First-principles data

compound	space group	system	lab value	theory	result
gamma-triphosphorus pentanitride	-	-	density 3.65 g/cm³ (γ)	DFT (r2SCAN)	ρ 3.61 g cm⁻³; cohesive energy of the solid 4.60 eV/atom
Mg4NiPd3	R-3m	no spin	-	DFT (r2SCAN)	ρ 6.48 g cm⁻³; cohesive energy of the solid 3.52 eV/atom; electronic DOS g(E_F) 0.477 per eV per atom
monocalcium aluminate	C2	-	CaAl2O4 (P21/c): density 2.98 g/cm³ (printed as relative density)	DFT (r2SCAN)	ρ 2.92 g cm⁻³; energy relative to competing phases 39 meV per atom; cohesive energy of the solid 6.23 eV/atom
CuZn2V2O8	P-1	-	-	r²SCAN+U+rVV10	ρ 4.55 g cm⁻³
Fe7Ga3	C2/m	-	-	DFT (r2SCAN)	ρ 8.06 g cm⁻³; energy relative to competing phases 18 meV per atom; cohesive energy of the solid 4.22 eV/atom; electronic DOS g(E_F) 0.42 per eV per atom
Sr2TeCl2	P-3m1	-	-	DFT (r2SCAN)	ρ 3.85 g cm⁻³; energy relative to competing phases 10 meV per atom; cohesive energy of the solid 4.21 eV/atom
ZnAlPS	R3m	-	-	DFT (r2SCAN)	ρ 3.17 g cm⁻³; cohesive energy of the solid 3.55 eV/atom
aluminum	P6/mmm	-	Al (fcc, Fm-3m): density 2.7 g/cm³, cohesive energy 324 kJ/mol (0 K)	DFT (r2SCAN)	ρ 2.01 g cm⁻³; energy relative to competing phases 348 meV per atom; cohesive energy of the solid 3.24 eV/atom; electronic DOS g(E_F) 0.51 per eV per atom
Co3Ga2	P4/mmm	-	-	r²SCAN+rVV10	ρ 9.15 g cm⁻³; energy relative to competing phases 20 meV per atom; cohesive energy of the solid 4.36 eV/atom; electronic DOS g(E_F) 0.51 per eV per atom
BaNiSn3	I4mm	-	-	DFT (PBEsol)	ρ 7.39 g cm⁻³; energy relative to competing phases -34 meV per atom; electronic DOS g(E_F) 0.38 per eV per atom
YZr3N4	Cmmm	-	-	DFT (r2SCAN)	ρ 6.91 g cm⁻³; energy relative to competing phases 22 meV per atom; cohesive energy of the solid 6.98 eV/atom; electronic DOS g(E_F) 0.29 per eV per atom
CdSnGeAsP	P1	-	-	DFT (r2SCAN)	ρ 5.63 g cm⁻³; energy relative to competing phases 99 meV per atom; cohesive energy of the solid 2.95 eV/atom; electronic DOS g(E_F) 0.04 per eV per atom
rock-salt calcium sulfide	-	-	density 2.59 g/cm³ (oldhamite, cubic), cohesive energy 222 kcal/mol	DFT (r2SCAN)	ρ 2.59 g cm⁻³; cohesive energy of the solid 4.98 eV/atom
Ti3GeN	Cmcm	-	-	DFT (r2SCAN)	ρ 5.72 g cm⁻³; energy relative to competing phases -36 meV per atom; cohesive energy of the solid 5.81 eV/atom; electronic DOS g(E_F) 0.47 per eV per atom
La4Au2O	I4/mmm	-	-	DFT (r2SCAN)	ρ 8.45 g cm⁻³; energy relative to competing phases 41 meV per atom; cohesive energy of the solid 5.00 eV/atom; electronic DOS g(E_F) 0.84 per eV per atom
Ag3F8	P2_1/c	-	-	DFT (r2SCAN)	ρ 5.28 g cm⁻³; energy relative to competing phases -5 meV per atom; cohesive energy of the solid 2.63 eV/atom
YFeCo	Imma	-	-	DFT (r2SCAN)	ρ 7.00 g cm⁻³; energy relative to competing phases 72 meV per atom; cohesive energy of the solid 4.58 eV/atom; electronic DOS g(E_F) 0.51 per eV per atom
Nd3CuSi3	Imm2	-	-	DFT (r2SCAN)	ρ 6.09 g cm⁻³; energy relative to competing phases 16 meV per atom; electronic DOS g(E_F) 0.39 per eV per atom
ordered ZnSe0.8S0.2	R3m	-	-	DFT (r2SCAN)	ρ 5.07 g cm⁻³; energy relative to competing phases 8 meV per atom; cohesive energy of the solid 2.91 eV/atom
La2Zr2O7	Fd-3m	-	density 6.05 g/cm³ (pyrochlore, ceramic, theoretical X-ray density, XRD lattice constant)	DFT (r2SCAN)	ρ 6.01 g cm⁻³; energy relative to competing phases -56 meV per atom; cohesive energy of the solid 7.35 eV/atom
bismuth diselenide	C2/m	-	-	r²SCAN+rVV10	ρ 7.30 g cm⁻³; energy relative to competing phases 15 meV per atom; cohesive energy of the solid 3.00 eV/atom
NdCr4Al8	I4/mmm	-	-	DFT (r2SCAN)	ρ 4.38 g cm⁻³; energy relative to competing phases 4 meV per atom; electronic DOS g(E_F) 0.27 per eV per atom
ScInSe2	R-3m	-	-	r²SCAN+rVV10	ρ 5.27 g cm⁻³; energy relative to competing phases 36 meV per atom; cohesive energy of the solid 4.43 eV/atom
BaGa2Te4	P4/nbm	-	-	r²SCAN+rVV10	ρ 5.38 g cm⁻³; energy relative to competing phases -48 meV per atom; cohesive energy of the solid 3.55 eV/atom
Sr2OTe	P4/nmm	-	-	DFT (r2SCAN)	ρ 4.86 g cm⁻³; energy relative to competing phases 1 meV per atom; cohesive energy of the solid 4.68 eV/atom
NaGeTaO5	C2/c	-	-	DFT (r2SCAN)	ρ 5.77 g cm⁻³; cohesive energy of the solid 5.89 eV/atom
Ba3CrO6	Cmc21	-	-	r²SCAN+U	ρ 4.61 g cm⁻³; energy relative to competing phases 19 meV per atom
ThMg2Si2	P-3m1	-	-	DFT (r2SCAN)	ρ 4.71 g cm⁻³; energy relative to competing phases 27 meV per atom; cohesive energy of the solid 4.17 eV/atom
ordered ZnSe0.75S0.25	R3m	-	-	DFT (r2SCAN)	ρ 5.02 g cm⁻³; energy relative to competing phases 9 meV per atom; cohesive energy of the solid 2.93 eV/atom
BaPtSi	P213	-	-	DFT (r2SCAN)	ρ 8.04 g cm⁻³; energy relative to competing phases -170 meV per atom; cohesive energy of the solid 5.21 eV/atom; electronic DOS g(E_F) 0.20 per eV per atom
ZnBe3Se4	P-43m	-	-	DFT (r2SCAN)	ρ 4.57 g cm⁻³; energy relative to competing phases 25 meV per atom; cohesive energy of the solid 3.76 eV/atom
CuTaO3	C2/m	-	-	DFT (r2SCAN)	ρ 7.07 g cm⁻³; energy relative to competing phases 42 meV per atom; cohesive energy of the solid 6.35 eV/atom